At the r2SCAN level, trigonal AsO2Y2 (space group P-3m1) shows a bulk elastic modulus of 112 GPa.
At the r2SCAN level, hexagonal Th-Cu-Sn compound ThCuSn (space group P63/mmc) shows a bulk elastic modulus of 98 GPa.
At the r2SCAN level, tetragonal niobium vanadium nitride (NbVN) (space group P4/nmm) (no spin) shows a bulk elastic modulus of 278 GPa.
According to r2SCAN, kutnohorite C2CaMnO6 has a bulk elastic modulus of 97 GPa.
According to r2SCAN+rVV10, orthorhombic bismuth iridium sulfide (BiIrS) (space group Pca21) (no spin) has a bulk elastic modulus of 145 GPa.
At the r2SCAN+rVV10 level, monoclinic cesium silver cadmium phosphide (CsAgCd2P2) (space group C2/m) shows a bulk elastic modulus of 31 GPa.
According to r2SCAN+U, cubic cesium nickel chromium bromide (CsNiCrBr6) (space group F-43m) has a bulk elastic modulus of 36 GPa.
At the r2SCAN+rVV10 level, hexagonal BBaH3O4 (space group P63) shows a bulk elastic modulus of 59 GPa.